Computed values

At the r2SCAN level, arsenopyrite-type FeAsTe shows a density of 7.98 g/cm^3, a signed distance to the hull of all other phases (positive above) of -4 meV per atom and an atomisation energy per atom of 3.38 eV atom⁻¹. When FeAsTe (P21/c) is measured, the density is 7.98 g/cm³ (arsenopyrite type, 298 K, X-ray density). At the r2SCAN+rVV10 level, cesium arsenic bromide [P-3m1, no. 164] shows a volume of 33.7 Å³/atom. According to r2SCAN, against HSE06's band edges, V on In's site in Ca3In2O6 [Pmc21] has a position of the defect's donor level below E_CBM of 0.99 eV and a deepest defect level measured from the nearest band edge of 1.77 eV. At the r2SCAN level, Eu3HgO [Pm-3m, no. 221] shows a formation enthalpy of -1.45 eV atom⁻¹. According to r2SCAN, Sc3Rh4Cu [P4/mmm, no. 123] has a density of 8.20 g/cm^3, a signed distance to the hull of all other phases (positive above) of 30 meV per atom, an atomisation energy per atom of 5.53 eV atom⁻¹ and a total density of states (TDOS) at E_F of 0.42 per eV per atom. According to r2SCAN, KGd(CO3)F2(010) surface [Fddd, no. 70] has a γ_surf of 0.45 J/m². According to r2SCAN, Sr5CuNb36O96 [P1] (remark: the magnetic order is undecided) has a magnetic moment of 0.01 μB per atom. At the r2SCAN+rVV10 level, the Vac_Hg× defect in AgHg2AlTe4 [I-42m, no. 121] shows a change in total supercell magnetisation on introducing a vacancy of 0.00 μB. At the r2SCAN, of the electrons alone, at long wavelengths level, corundum-type Mg4Nb2O9 shows a birefringence magnitude of 0.019 and an index of refraction of 1.949. At the HSE06 level, Li2CdGeO4 [Pmn21, no. 31] shows a formation enthalpy of -1.83 eV atom⁻¹. According to r2SCAN, a dilute Mo solute in Nb3B2 [P4/mbm] has a Mo solution enthalpy of -0.21 eV, an enthalpy of solution of Mo at saturation of -0.02 eV and a Mo-induced volume change per dopant atom of -2.4 Å³. According to RPBE, Ni3Sn4(001) surface [C2/m, no. 12] has a DFT-RPBE adsorption energy E_ads of H of -0.01 eV, an E_ads of OH (RPBE) of 0.13 eV and a ΔE(*H) − ΔE(*OH) (GGA-RPBE) of -0.14 eV. According to HSE06+D3, As2Te2Se [R-3m] has a magnetic moment of 0.00 μB per atom. At the r2SCAN+rVV10 level, ScTiP [Pnma] shows a site magnetic moment (max.) of 0.66 μB, a μ_0M of 0.00 T, a magnitude of the spin polarization at the Fermi level of 0.00 % and an energy gain of the FM state over the most stable alternative spin configuration of -7 meV per magnetic atom. According to r2SCAN+rVV10, Pt2Mo-type MoNi2 has a shear modulus μ of 106 GPa and a Young's modulus of 281 GPa. At the r2SCAN level, Sc3NiC4 [Immm, no. 71] shows a magnetic moment of 0.00 μB per atom. At the r2SCAN level, alpha-bismuth orthoniobate shows a density of 7.24 g/cm^3, a signed distance to the hull of all other phases (positive above) of -38 meV per atom and an atomisation energy per atom of 5.65 eV atom⁻¹. In experiments on BiNbO4 (phase not stated), the density is 7.297 g/cm³ (from XRD lattice parameters). According to r2SCAN+rVV10, the (111) surface of Na2SnBi [P4/mmm] has a γ_surf of 0.44 J/m². According to r2SCAN, cubic AlV2O4(101) surface has a work function Φ of 2.77 eV. According to PBEsol, ordered HgTe0.2Se0.8 [P3m1, no. 156] has a shear modulus μ of 13 GPa and a Young's modulus of 37 GPa. At the r2SCAN level, Ba24NbMo7O48 [P1, no. 1] shows a computed band gap of 1.14 eV. According to r2SCAN+rVV10, Bi2GeSe4 [R3m, no. 160] has a bulk modulus B_0 of 35 GPa. At the r2SCAN level, cadmium orthoborate [P-1, no. 2] shows a magnetic moment of 0.00 μB per atom. According to r2SCAN, Cu7Ga [Fm-3m] has a formation enthalpy of -0.05 eV atom⁻¹.